Simulation summary

Ge1 Rb2 S3 [C2/m, monoclinic]; r²SCAN+rVV10 (remark: without LO-TO splitting); highest zone-center phonon 438 cm-1
Al1 O6 Pt1 Sr2 [P1̄, triclinic]; r²SCAN (remark: without LO-TO splitting); highest zone-center phonon 798 cm-1
Fe6 Ge6 Mn1 [P6/mmm, hexagonal]; r²SCAN (remark: without LO-TO splitting); highest zone-center phonon 333 cm-1
Al2 Br7 K1 [P2₁/c, monoclinic]; r²SCAN+rVV10 (remark: without LO-TO splitting); highest zone-center phonon 459 cm-1